HSE06-D3(BJ)//r²SCAN+rVV10 predicts that the reaction [CHO2]* + Hf(NMe2)4 → NMe2* + [CHO2]Hf(NMe2)3* (Hf(NMe2)4 = tetrakis(dimethylamido)hafnium) at a full inhibitor layer of HCOOH (bound by HCOOH + OH* → CHO2* + H2O; 6.7 per nm²), less one molecule per cell, on a-HfO2 with a surface OH coverage of 6.7 per nm² (1.19 nm² supercell) (remark: not checked against measurements; one patch of a glass that a learned potential made) has a reaction energy from the separated reactants to the adsorbed products of -1.72 eV. transition-state theory on rev-vdW-DF2//r²SCAN+rVV10 predicts that the reaction [C2H3O2]* + HfCp2Me2 → Me* + [C2H3O2]Hf(C5H5)2Me* (HfCp2Me2 = bis(cyclopentadienyl)dimethylhafnium) at a full inhibitor layer of acetic acid (bound by AcOH → C2H3O2* + ½ H2; 6.7 per nm²), less one molecule per cell, on Cu(111) (clean surface) (1.48 nm² periodic slab, gas held at 10 Pa) (remark: not checked against measurements; from a constrained structure, not a true saddle; with estimated vibrations) has a kB T² d ln k/dT for the reaction from the adsorbed state at 250 °C of 0.75 eV, a log10 of the forward rate constant from the adsorbed state (s⁻¹) at 250 °C of 4.8, a decadic logarithm of the reverse reaction rate constant, k in s⁻¹, at 250 °C of -1.8 and a log10(forward TOF / s⁻¹) at 250 °C, without the back reaction of -5.4. transition-state theory on optB88-vdW//r²SCAN+rVV10 gives the reaction Mo(CO)6 → Mo(CO)5* + CO on low-cristobalite SiO2(101) carrying 4.9 single (non-geminal) silanols per nm² (1.63 nm² periodic slab, gas held at 10 Pa) (remark: r2SCAN+rVV10 missed its lab check on sticking probabilities) a log10 of the net turnover frequency in s⁻¹ at 150 °C, neglecting competing reactions of -8.0, a log10 of the net turnover frequency in s⁻¹ at 250 °C, neglecting competing reactions of -6.4, a log10 of the net turnover frequency in s⁻¹ at 350 °C, neglecting competing reactions of -5.3 and a log10 of the net turnover frequency in s⁻¹ at 450 °C, neglecting competing reactions of -4.5. r²SCAN+rVV10 predicts that the reaction ZrCp(NMe2)3 → Zr(C5H5)(NMe2)2* + NMe2* (ZrCp(NMe2)3 = (cyclopentadienyl)tris(dimethylamido)zirconium) at a full inhibitor layer of butanethiol (bound by BuSH → C4H9S* + ½ H2; 5.6 per nm²) on clean (100)-oriented TiN surface (1.78 nm² supercell) (remark: not checked against measurements; a surface atom is drawn up, over an unknown barrier; from a constrained structure, not a true saddle; its electronic state is in doubt; the inhibitors move aside, over an unknown barrier; the reference layer relaxed to a lower form) has a TS energy relative to separated reactants of 5.31 eV, an activation energy Ea referenced to the adsorbed state of 5.86 eV and a ΔETS = ETS(with inhibitor) − ETS(without inhibitor), best site on each surface of 6.95 eV.